Simulation summary

Crystal, Symmetry, Case, Functional, Remark, Diffusion activation energy at the equilibrium vacancy concentration under Ti-rich conditions [eV], Diffusion activation energy at the equilibrium vacancy concentration under B-rich conditions [eV]
titanium diboride (TiB2), P6/mmm, "vacancy-mediated Fe diffusion, substitutional on the Ti site, paired with a Ti vacancy, chemical potentials limited by the elemental phases or spontaneous vacancy formation, competing compounds neglected", RPBE on r2SCAN geometries, the same calculation in r2SCAN missed its lab check; may not be converged with the cell's size; diffusion in real samples may be far faster, 9.81, 6.70